{"compound": "NbRuMo4", "space_group": "P3m1", "method": "HSE06", "computed E_gap [eV]": 0.00}